DFT results

formula & space group & case & functional & result \\
\hline
FeCoC & P2/m & spins 90° spiral & DFT (r2SCAN) & net spin moment 0.0 μB per atom \\
RbYBiH & R3m & - & DFT (PBEsol) & formation enthalpy -0.4 eV atom⁻¹ \\